Simulation summary

| Formula | System | Method | Remark | Rise of the Cl (at 13.99 fs) [Å] | Rise of the Cl (at 26.3 fs) [Å] | Rise of the Cl (at 43.5 fs) [Å] | Rise of the Cl (at 64.5 fs) [Å] | Rise of the Cl (at 85.5 fs) [Å] |
|---|---|---|---|---|---|---|---|---|
| Mo(110), with half a layer of O in threefold hollows (2×1), then modified (added Cl: 7.2 per nm²) | recoil ejection of Cl from the surface, kick along the outward normal to the Cl atom, which has 3 Cl-Mo bonds to the surface and is outermost, 1.12 nm² cell at 0 K, one trajectory after a recoil of 3.317 eV | r²SCAN molecular dynamics | the fragment may still share charge with the slab where its flight was stopped | 0.57 | 1.02 | 1.54 | 2.06 | 2.51 |